DFT results

DD-r2SCAN predicts that the (H(i)–Sn(Si)) defect complex in diamond cubic Si (net spin 0 μB at charge +1 and 1 μB at charge 0, in a metastable form at charge 0) (remark: one charge is never the lowest (negative U); such values missed their lab check) has a vertical emission energy if radiative (electron capture at charge +1) of 0.08 eV, a vertical photoionization energy (electron release from charge 0) of 0.20 eV, a vertical emission energy if radiative (hole capture at charge 0) of 0.95 eV and a vertical photoionization energy (hole release from charge +1) of 1.06 eV.

r²SCAN predicts that the S(O) defect in monoclinic HfO2 (space group P2_1/c) (on the O site with 3 Hf neighbours at a mean 2.08 Å, net spin 0 μB at charge +4 and 1 μB at charge +3, in a metastable form at charge +3) (remark: it has rearranged away from the named sites; the same atoms are lower as another defect; one charge is never the lowest (negative U); such energies were too low in their lab check) has a vertical emission energy if radiative (electron capture at charge +4) of 1.58 eV.

HSE06 gives the Co(Zr) defect in m-ZrO2 (net spin 4 μB at charge -1 and 3 μB at charge -2) (remark: such energies were too low in their lab check) a vertical emission energy if radiative (electron capture at charge -1) of 2.20 eV and a vertical photoionization energy (electron release from charge -2) of 4.17 eV.

r²SCAN gives the (V(Ga)–F(N)) defect complex in wurtzite GaN (net spin 1 μB at charge +2 and 2 μB at charge +1) (remark: the spin is unsure; may be a broken-symmetry spin state; one charge would lose its carrier to a band; such energies were too low in their lab check) a vertical emission energy if radiative (electron capture at charge +2) of 2.13 eV and a vertical photoionization energy (hole release from charge +2) of 0.24 eV.

HSE06 gives the Zn(Si) defect in beta-Si3N4 (net spin 2 μB at charge 0 and 1 μB at charge -1) (remark: such energies were too low in their lab check) a vertical emission energy if radiative (electron capture at charge 0) of 4.36 eV and a vertical photoionization energy (hole release from charge 0) of 1.40 eV.

DD-r2SCAN gives the Ir(i) defect in alpha-quartz SiO2 (space group P3_221) (net spin 1 μB at charge +2 and 2 μB at charge +1, in a metastable form at charge +1) (remark: a lower electronic state was found; such values missed their lab check) a vertical emission energy if radiative (electron capture at charge +2) of 4.40 eV, a vertical photoionization energy (electron release from charge +1) of 8.04 eV, a vertical emission energy if radiative (hole capture at charge +1) of 2.54 eV and a vertical photoionization energy (hole release from charge +2) of 6.18 eV.

DD-r2SCAN gives the (V(In)–Li(Zn)) defect complex in InGaZnO4 (space group P2/m) (with its cations ordered, on the In site with 6 O neighbours at a mean 2.19 Å, net spin 3 μB at charge +1 and 2 μB at charge 0) (remark: the same atoms are lower as another defect; such values missed their lab check) a vertical emission energy if radiative (electron capture at charge +1) of 1.62 eV and a vertical photoionization energy (hole release from charge +1) of 2.46 eV.

HSE06 predicts that Te on O's site in β-Ga2O3 (space group C2/m) (on the O site with 3 Ga neighbours at a mean 1.91 Å, net spin 1 μB at charge +1 and 0 μB at charge 0) (remark: one charge is never the lowest (negative U); such energies were too low in their lab check) has a vertical emission energy if radiative (electron capture at charge +1) of 1.06 eV and a vertical photoionization energy (electron release from charge 0) of 3.07 eV.

HSE06 predicts that the Ru(Al) defect in α-Al2O3 (net spin 2 μB at charge +1 and 1 μB at charge 0) (remark: such energies were too low in their lab check) has a vertical emission energy if radiative (electron capture at charge +1) of 4.37 eV, a vertical photoionization energy (electron release from charge 0) of 6.40 eV, a vertical emission energy if radiative (hole capture at charge 0) of 1.71 eV and a vertical photoionization energy (hole release from charge +1) of 3.75 eV.

HSE06 predicts that the Mn(Hf) defect in HfZrO4 (space group Pc) (net spin 3 μB at charge 0 and 4 μB at charge -1) (remark: such energies were too low in their lab check) has a vertical emission energy if radiative (electron capture at charge 0) of 2.23 eV and a vertical photoionization energy (electron release from charge -1) of 5.11 eV.

r²SCAN gives the Tc(Si) defect in 4H-SiC (space group P6_3mc) (on the quasi-cubic site of Si, net spin 2 μB at charge +1 and 1 μB at charge 0) (remark: such energies were too low in their lab check) a vertical emission energy if radiative (electron capture at charge +1) of 0.98 eV, a vertical photoionization energy (electron release from charge 0) of 1.46 eV, a vertical emission energy if radiative (hole capture at charge 0) of 1.14 eV and a vertical photoionization energy (hole release from charge +1) of 1.62 eV.

HISS predicts that the H(i) defect in zinc-blende SiGe (an ordered alloy, net spin 0 μB at charge +1 and 1 μB at charge 0, in a metastable form at charge 0) (remark: one charge is never the lowest (negative U); such values missed their lab check) has a vertical emission energy if radiative (electron capture at charge +1) of 0.22 eV, a vertical photoionization energy (electron release from charge 0) of 0.42 eV, a vertical emission energy if radiative (hole capture at charge 0) of 0.94 eV and a vertical photoionization energy (hole release from charge +1) of 1.14 eV.